Within r²SCAN, Sc2ZrNi2 in P4/mbm is found to have a plasma frequency of 3.02 eV, an rms Fermi velocity ⟨v_F²⟩^(1/2) of 2.88 ×10⁵ m/s, a ρ·λ of 17.0 ×10⁻¹⁶ Ω m², a smallest intraband plasma frequency of 2.98 eV, a maximum plasma frequency of 3.05 eV and an electrical resistivity times electron mean free path (ρ·λ) for transport along the best axis of 16.5 ×10⁻¹⁶ Ω m².

triclinic Mg2In4Bi3 in No. 2 was studied in r²SCAN+rVV10, where its plasma frequency equals 4.72 eV, its rms Fermi velocity ⟨v_F²⟩^(1/2) equals 7.77 ×10⁵ m/s, its ρ·λ equals 18.5 ×10⁻¹⁶ Ω m², its smallest intraband plasma frequency equals 4.04 eV, its maximum plasma frequency equals 5.74 eV and its electrical resistivity times electron mean free path (ρ·λ) for transport along the best axis equals 13.6 ×10⁻¹⁶ Ω m².

Within r²SCAN, tetragonal YPt3B in No. 99 is found to have a plasma frequency of 4.19 eV, an rms Fermi velocity ⟨v_F²⟩^(1/2) of 7.84 ×10⁵ m/s, a ρ·λ of 23.5 ×10⁻¹⁶ Ω m², a smallest intraband plasma frequency of 4.03 eV, a maximum plasma frequency of 4.50 eV and an electrical resistivity times electron mean free path (ρ·λ) for transport along the best axis of 19.8 ×10⁻¹⁶ Ω m².

rhombohedral RhAuGe2 in No. 166 was studied in r²SCAN, where its plasma frequency equals 3.04 eV, its rms Fermi velocity ⟨v_F²⟩^(1/2) equals 3.14 ×10⁵ m/s, its ρ·λ equals 18.8 ×10⁻¹⁶ Ω m², its smallest intraband plasma frequency equals 2.85 eV, its maximum plasma frequency equals 3.13 eV and its electrical resistivity times electron mean free path (ρ·λ) for transport along the best axis equals 17.9 ×10⁻¹⁶ Ω m².

Within r²SCAN, rhombohedral LaNi4ZnGa2 in No. 166 is found to have a plasma frequency of 4.56 eV, an rms Fermi velocity ⟨v_F²⟩^(1/2) of 4.79 ×10⁵ m/s, a ρ·λ of 12.3 ×10⁻¹⁶ Ω m², a smallest intraband plasma frequency of 3.82 eV, a maximum plasma frequency of 4.89 eV and an electrical resistivity times electron mean free path (ρ·λ) for transport along the best axis of 11.1 ×10⁻¹⁶ Ω m².

triclinic Mg4ZnIn5 in No. 2 was studied in r²SCAN, where its plasma frequency equals 7.52 eV, its rms Fermi velocity ⟨v_F²⟩^(1/2) equals 11.7 ×10⁵ m/s, its ρ·λ equals 10.7 ×10⁻¹⁶ Ω m², its smallest intraband plasma frequency equals 7.08 eV, its maximum plasma frequency equals 7.79 eV and its electrical resistivity times electron mean free path (ρ·λ) for transport along the best axis equals 10.2 ×10⁻¹⁶ Ω m².

Within r²SCAN, Hf5Zr5Ga6 in Amm2 is found to have a plasma frequency of 2.34 eV, an rms Fermi velocity ⟨v_F²⟩^(1/2) of 2.43 ×10⁵ m/s, a ρ·λ of 23.2 ×10⁻¹⁶ Ω m², a smallest intraband plasma frequency of 1.93 eV, a maximum plasma frequency of 2.87 eV and an electrical resistivity times electron mean free path (ρ·λ) for transport along the best axis of 16.0 ×10⁻¹⁶ Ω m².

Within r²SCAN, tetragonal ScNbRh2 in No. 123 is found to have a plasma frequency of 5.39 eV, an rms Fermi velocity ⟨v_F²⟩^(1/2) of 4.83 ×10⁵ m/s, a ρ·λ of 8.78 ×10⁻¹⁶ Ω m², a smallest intraband plasma frequency of 5.03 eV, a maximum plasma frequency of 6.04 eV and an electrical resistivity times electron mean free path (ρ·λ) for transport along the best axis of 7.62 ×10⁻¹⁶ Ω m².

Within r²SCAN, tetragonal Sc2FeIr5B2 in No. 127 is found to have a plasma frequency of 2.31 eV, an rms Fermi velocity ⟨v_F²⟩^(1/2) of 3.38 ×10⁵ m/s, a ρ·λ of 33.2 ×10⁻¹⁶ Ω m², a smallest intraband plasma frequency of 1.94 eV, a maximum plasma frequency of 2.92 eV and an electrical resistivity times electron mean free path (ρ·λ) for transport along the best axis of 19.6 ×10⁻¹⁶ Ω m².

orthorhombic Ti5VRh6 in No. 71 was studied in r²SCAN, where its plasma frequency equals 2.76 eV, its rms Fermi velocity ⟨v_F²⟩^(1/2) equals 2.68 ×10⁵ m/s, its ρ·λ equals 19.4 ×10⁻¹⁶ Ω m², its smallest intraband plasma frequency equals 2.38 eV, its maximum plasma frequency equals 3.20 eV and its electrical resistivity times electron mean free path (ρ·λ) for transport along the best axis equals 13.2 ×10⁻¹⁶ Ω m².

Within r²SCAN+rVV10, orthorhombic Hf2GaTe in No. 63 is found to have a plasma frequency of 3.32 eV, an rms Fermi velocity ⟨v_F²⟩^(1/2) of 5.55 ×10⁵ m/s, a ρ·λ of 25.4 ×10⁻¹⁶ Ω m², a smallest intraband plasma frequency of 2.56 eV, a maximum plasma frequency of 4.00 eV and an electrical resistivity times electron mean free path (ρ·λ) for transport along the best axis of 17.3 ×10⁻¹⁶ Ω m².

Within r²SCAN, Sr2Pd4Ge3P in P-4m2 is found to have a plasma frequency of 4.46 eV, an rms Fermi velocity ⟨v_F²⟩^(1/2) of 6.00 ×10⁵ m/s, a ρ·λ of 15.4 ×10⁻¹⁶ Ω m², a smallest intraband plasma frequency of 2.58 eV, a maximum plasma frequency of 5.15 eV and an electrical resistivity times electron mean free path (ρ·λ) for transport along the best axis of 11.3 ×10⁻¹⁶ Ω m².

Y4HfN5 in I4 was studied in r²SCAN, where its plasma frequency equals 3.95 eV, its rms Fermi velocity ⟨v_F²⟩^(1/2) equals 7.72 ×10⁵ m/s, its ρ·λ equals 24.7 ×10⁻¹⁶ Ω m², its smallest intraband plasma frequency equals 3.80 eV, its maximum plasma frequency equals 4.24 eV and its electrical resistivity times electron mean free path (ρ·λ) for transport along the best axis equals 21.5 ×10⁻¹⁶ Ω m².

Within r²SCAN, orthorhombic CaNiIn in No. 62 is found to have a plasma frequency of 3.48 eV, an rms Fermi velocity ⟨v_F²⟩^(1/2) of 4.29 ×10⁵ m/s, a ρ·λ of 18.6 ×10⁻¹⁶ Ω m², a smallest intraband plasma frequency of 3.26 eV, a maximum plasma frequency of 3.77 eV and an electrical resistivity times electron mean free path (ρ·λ) for transport along the best axis of 15.8 ×10⁻¹⁶ Ω m².

cubic MgRhCuZn in No. 216 was studied in r²SCAN, where its plasma frequency equals 6.75 eV, its rms Fermi velocity ⟨v_F²⟩^(1/2) equals 7.96 ×10⁵ m/s and its ρ·λ equals 9.11 ×10⁻¹⁶ Ω m².

rhombohedral La8As3Te4Se in No. 166 was studied in r²SCAN+rVV10, where its plasma frequency equals 2.97 eV, its rms Fermi velocity ⟨v_F²⟩^(1/2) equals 4.99 ×10⁵ m/s, its ρ·λ equals 29.8 ×10⁻¹⁶ Ω m², its smallest intraband plasma frequency equals 2.53 eV, its maximum plasma frequency equals 3.16 eV and its electrical resistivity times electron mean free path (ρ·λ) for transport along the best axis equals 26.9 ×10⁻¹⁶ Ω m².

Within r²SCAN, L21 NdCu2In is found to have a plasma frequency of 4.43 eV, an rms Fermi velocity ⟨v_F²⟩^(1/2) of 6.66 ×10⁵ m/s and a ρ·λ of 17.2 ×10⁻¹⁶ Ω m².

tetragonal La2MnNi3P4 in No. 115 was studied in r²SCAN, where its plasma frequency equals 2.38 eV, its rms Fermi velocity ⟨v_F²⟩^(1/2) equals 3.15 ×10⁵ m/s, its ρ·λ equals 31.3 ×10⁻¹⁶ Ω m², its smallest intraband plasma frequency equals 1.68 eV, its maximum plasma frequency equals 2.66 eV and its electrical resistivity times electron mean free path (ρ·λ) for transport along the best axis equals 26.8 ×10⁻¹⁶ Ω m².

Mg2Ru5SnSi2 in P4/mbm was studied in r²SCAN, where its plasma frequency equals 3.68 eV, its rms Fermi velocity ⟨v_F²⟩^(1/2) equals 3.61 ×10⁵ m/s, its ρ·λ equals 16.2 ×10⁻¹⁶ Ω m², its smallest intraband plasma frequency equals 2.83 eV, its maximum plasma frequency equals 4.95 eV and its electrical resistivity times electron mean free path (ρ·λ) for transport along the best axis equals 9.38 ×10⁻¹⁶ Ω m².

Within r²SCAN, YAgZnIn in F-43m is found to have a plasma frequency of 5.70 eV, an rms Fermi velocity ⟨v_F²⟩^(1/2) of 9.52 ×10⁵ m/s and a ρ·λ of 14.6 ×10⁻¹⁶ Ω m².

orthorhombic YRhZn2 in No. 63 was studied in r²SCAN, where its plasma frequency equals 4.45 eV, its rms Fermi velocity ⟨v_F²⟩^(1/2) equals 5.04 ×10⁵ m/s, its ρ·λ equals 13.7 ×10⁻¹⁶ Ω m², its smallest intraband plasma frequency equals 2.63 eV, its maximum plasma frequency equals 5.23 eV and its electrical resistivity times electron mean free path (ρ·λ) for transport along the best axis equals 9.96 ×10⁻¹⁶ Ω m².

hexagonal Hf3Zr3CoAl2 in No. 189 was studied in r²SCAN, where its plasma frequency equals 3.62 eV, its rms Fermi velocity ⟨v_F²⟩^(1/2) equals 2.91 ×10⁵ m/s, its ρ·λ equals 12.5 ×10⁻¹⁶ Ω m², its smallest intraband plasma frequency equals 2.17 eV, its maximum plasma frequency equals 5.47 eV and its electrical resistivity times electron mean free path (ρ·λ) for transport along the best axis equals 6.45 ×10⁻¹⁶ Ω m².

Within r²SCAN, orthorhombic Y5Al2Se2 in No. 64 is found to have a plasma frequency of 1.75 eV, an rms Fermi velocity ⟨v_F²⟩^(1/2) of 2.14 ×10⁵ m/s, a ρ·λ of 37.3 ×10⁻¹⁶ Ω m², a smallest intraband plasma frequency of 1.52 eV, a maximum plasma frequency of 1.93 eV and an electrical resistivity times electron mean free path (ρ·λ) for transport along the best axis of 30.2 ×10⁻¹⁶ Ω m².

Within r²SCAN, tetragonal YScNiRu in No. 99 is found to have a plasma frequency of 3.69 eV, an rms Fermi velocity ⟨v_F²⟩^(1/2) of 5.10 ×10⁵ m/s, a ρ·λ of 19.5 ×10⁻¹⁶ Ω m², a smallest intraband plasma frequency of 3.14 eV, a maximum plasma frequency of 4.60 eV and an electrical resistivity times electron mean free path (ρ·λ) for transport along the best axis of 13.8 ×10⁻¹⁶ Ω m².